Computed values

With ωB97M-V/SMD//B3LYP-D4, we obtain for the second intermediate in the aqueous cleavage of the Si-Si bond of SiH3-SiH3 (a cluster model of silicon) by F⁻ (4 further explicit waters, etchant at 1 mol/L, associative path; at this point: with the bond broken and a new group on the center) a net atomic charge of the silicon centre from intrinsic atomic orbitals of 1.06 e, a q<sub>IAO</sub>(leaving Si) of -0.30 e and a Si-F Wiberg bond order (new bond) of 0.54. With ωB97M-V/SMD//B3LYP-D4, we obtain for the second intermediate in the aqueous cleavage of the Si-Si bond of Si(OH)3-SiH2PH2 (a cluster model of phosphorus-doped silicon) by HF (3 further explicit waters, etchant at 1 mol/L, associative path; at this point: with the bond broken and a new group on the center) a net atomic charge of the silicon centre from intrinsic atomic orbitals of 2.00 e, a q<sub>IAO</sub>(leaving Si) of -0.16 e and a Si-F Wiberg bond order (new bond) of 0.62. With ωB97M-V/SMD//B3LYP-D4, we obtain for the second intermediate formed when F⁻ cleaves the Si-Sn bond of SiH<sub>2</sub>(OH)-SnH<sub>3</sub> (cluster model of SiGeSn) in water (3 further explicit waters, etchant at 1 mol/L, associative path; at this point: with the bond broken and a new group on the center) a net atomic charge of the silicon centre from intrinsic atomic orbitals of 1.43 e, a q<sub>IAO</sub>(leaving Sn) of -0.15 e and a Si-F Wiberg bond order (new bond) of 0.59. With ωB97M-V/SMD//B3LYP-D4, we obtain for the intermediate in the aqueous cleavage of the Si-Ge bond of SiH2-Ge on an edge of a ten-atom cage cut from silicon and capped with H, as on a (100) face, with Si elsewhere (a cluster model of SiGe) by water (3 further explicit waters, in pure water, direct path with no adduct; at this point: with the bond broken and a new group on the center) a net atomic charge of the silicon centre from intrinsic atomic orbitals of 0.87 e, a q<sub>IAO</sub>(leaving Ge) of -0.47 e and a Si-O Wiberg bond order (new bond) of 0.72. With ωB97M-V/SMD//B3LYP-D4, we obtain for the fourth transition state in the aqueous cleavage of the Si-H bond of SiH(NH2)2-H (a cluster model of hydrogen-rich nitride or polysilazane) by F⁻ (3 further explicit waters, etchant at 1 mol/L, associative path; at this point: Si-N breaks and H transfer) a net atomic charge of the silicon centre from intrinsic atomic orbitals of 1.59 e and a q<sub>IAO</sub>(leaving H) of -0.48 e.